| Formula | System | Functional | Remark | Result |
|---|---|---|---|---|
| attack of the HO2⁻ anion on the Si-N bond of the silicon nitride model cluster Si(NH2)2(OH)-N(SiH3)2 in aqueous solution, cleaving it with the O-O bond of the anion preserved | 3 further explicit waters, etchant at 1 mol/L, associative path | ωB97M-V/SMD//B3LYP-D4 | this method missed its lab check | Gibbs energy of the reactant complex relative to the separated reactants (25 °C) 1.2 kJ/mol; Gibbs energy of the first transition state relative to the separated reactants (Si-O forms, 25 °C) 49.5 kJ/mol; Gibbs energy of the first intermediate relative to the separated reactants (adduct, 25 °C) 6.1 kJ/mol; Gibbs energy of the second intermediate relative to the separated reactants (adduct, 25 °C) 54.7 kJ/mol; Gibbs energy of the third transition state relative to the separated reactants (Si-N breaks, 25 °C) 56.0 kJ/mol; Gibbs energy of the product complex relative to the separated reactants (25 °C) -26.0 kJ/mol |
| α-cristobalite SiO2(101) with 4.9 single silanols per nm² | reaction O-SiH3* + AcOH → O-SiH2(OAc)* + H2 (co-reactant's ligand exchange; following O-H* + SiH3(NiPr2) → O-SiH3* + HNiPr2; the grafted Si is bonded to one O of the surface), 1.63 nm² cell | r²SCAN+rVV10 | charges from the smooth valence density | Bader charge of the reacting Si atom at the transition state 2.85 e |